First-principles data

SevenNet-0 (machine-learned potential) run on LaYO3 (P3m1) finished: volume = 15.3 Å³ per atom
r2SCAN run on Sr2SbTaO6 (No. 123), at 8 GPa finished: volume = 13.6 Å³ per atom